Computed values

Formula	Symmetry	Method	Result
tetragonal MgAl2GeN4	I-42m	HSE06 hybrid DFT	calculated band gap 4.73 eV
β-VTeO4	-	r2SCAN meta-GGA	bulk modulus 37 GPa
PrMgRh	Pnma	r2SCAN+rVV10	bulk modulus 79 GPa
monoclinic Lu6Ge4O17	P2/c	r2SCAN meta-GGA	shear modulus 51 GPa; Young's modulus 134 GPa